DFT results

Within HSE06 hybrid DFT, the (11-20) face of CdPb3S2Se2 [R-3m, no. 166] (4.2 Å film) is found to have a calculated Eg (direct) of 2.749 eV.
Within DFT (PBEsol), a neutral vacant S site (Va_S) (next to 2 Ba and 4 Sr) in ordered Ba0.25Sr0.75S [Cmmm, no. 65] (48-atom cell, from the pure elements) is found to have a defect formation enthalpy ΔHf of 4.65 eV.
Within r²SCAN+D3(BJ), Al on the In site (Al_In) (site 2 of 2) in epsilon-InSe (1 in 16) is found to have a cell parameter a of 4.004 Å, a lattice constant c of 16.86 Å, a mean dopant-site bond length (CN = 4) of 2.508 Å and a relative change in mean atomic volume of -1.040 %.
A neutral Ga-on-N antisite (next to 2 Al and 2 Ga) in GaAl2N3 [I-4m2] (54-atom cell) was studied in DFT (PBEsol), where its total spin moment per cell equals 1.925 μ_B and its largest single-site spin moment (m_max) equals 0.314 μ_B.
As measured, undoped CaF2 (Fm-3m) has a band gap of 12.0 eV (approximate value). Zn substituting for Ca in CaF2 [Pnma] (1 in 8) was studied in r2SCAN meta-GGA, where its calculated maximum gap around the Fermi energy equals 7.104 eV and its calculated occupied-unoccupied gap equals 7.104 eV.
Within DFT (PBEsol), a thin film exposing the (110) face of Ca3Sr4 (about 10 Å thick ({110} on the underlying cubic axes)) is found to have a work function φ of 2.62 eV.
The (311) face of L12 NbRu3 [Pm-3m, no. 221] (5.8 Å film) was studied in HSE06 hybrid DFT, where its DOS near EF (about ±0.2 eV) equals 0.763 states/eV per atom.
Within DFT (PBEsol), Pd7Ag2 [P-31m] is found to have a lowest zone-centre optic mode frequency (negative when imaginary) of 83.77 1/cm.
A neutral F vacancy in AgF2H [R-3m] (32-atom cell, from the pure elements) was studied in r2SCAN meta-GGA, where its defect formation enthalpy ΔHf equals 4.23 eV.
Ag2LaZn [R-3m, no. 166] was studied in HSE06 hybrid DFT, where its calculated band gap equals 0.00 eV.
A neutral Al-on-Rh antisite in LaRhPd2Al4 [R-3m] (32-atom cell) was studied in r²SCAN+SOC, where its DOS near EF (about ±0.4 eV) equals 0.435 states/eV per atom.
The (11-20) surface of CuGeAsS [R3m] (9.6 Å film) was studied in HSE12s, where its calculated band gap equals 0.87 eV.
Within PET-OMat-S+D3(BJ) (machine-learned potential), neutral interstitial Si (Si_i) in CGa3N3Si [Pm, no. 6] (32-atom cell, from the pure elements) is found to have a defect formation enthalpy ΔHf of 7.84 eV.
Within r²SCAN+D3(BJ)+SOC, Br4Cs5H [I4/mmm, no. 139] is found to have an orientationally averaged effective hole mass (harmonic average) of 2.159 m_e.
Within r2SCAN meta-GGA, neutral interstitial Cs (Cs_i) in CsO8S2V [P-3, no. 147] (36-atom cell) is found to have a calculated maximum gap around the Fermi energy of 2.587 eV and a calculated occupied-unoccupied gap of 0.000 eV.
Within HSE06 hybrid DFT, C on the O site (C_O) in tausonite (O3SrTi) (1 in 24) (remark: doubtful: it includes the strain energy of another functional's geometry) is found to have an energy of substitution of 8.78 eV.
Within HSE06 hybrid DFT, PbCd3Se2Te2 [Amm2] is found to have a calculated band gap of 1.58 eV.
Te substituting for S in K2MoO2S2 [C2/c] (1 in 8) was studied in HSE06 hybrid DFT, where its calculated maximum gap around the Fermi energy equals 2.448 eV and its calculated occupied-unoccupied gap equals 2.448 eV.
Within DFT (PBEsol), Cl3CuFr [C2/c, no. 15] is found to have a largest single-site spin moment (m_max) of 0.509 μ_B.
Zn on the Li site (Zn_Li) in LiN2V [I-42d, no. 122] (1 in 8) was studied in WC (remark: doubtful: it includes the strain energy of another functional's geometry), where its energy of substitution equals 1.05 eV.
Co2SnY2 [P2/m, no. 10] was studied in r2SCAN meta-GGA, where its cell parameter a equals 3.795 Å, its b-axis length equals 3.982 Å, its lattice constant c equals 7.139 Å, its density equals 6.616 g/cc, its average nearest-neighbor distance equals 2.633 Å and its average distance between Co and its 9 nearest neighbours equals 2.767 Å.
Within DFT (PBEsol), a neutral vacant H site (Va_H) in Fr2H6Pd [Fm-3m, no. 225] (36-atom cell) (remark: doubtful: differences from other cells or methods may come from unequal k-meshes, smearings or other settings) is found to have a largest single-site spin moment (m_max) of 0.165 μ_B.
A neutral vacant P site (Va_P) in rocksalt PYb (32-atom cell, P-rich) was studied in DFT (PBEsol), where its defect formation enthalpy ΔHf equals 1.77 eV.
Zn on the Fe site (Zn_Fe) (site 3 of 3) in B4Fe3Mn [Pmm2, no. 25] (1 in 12) was studied in r2SCAN meta-GGA (remark: doubtful), where its energy of substitution equals 2.22 eV.